| crystal | space group | functional | formation energy [eV per atom] |
|---|---|---|---|
| C30H30N4O8 | P-1 | r²SCAN+rVV10 | -0.3 |
| Zn2Au4MgLa | R-3m | r²SCAN | -0.6 |
| MnWO3F2 | Cmcm | r²SCAN+U | -2.5 |
| Sn2Zn2RbCs3 | Pm | r²SCAN | -0.3 |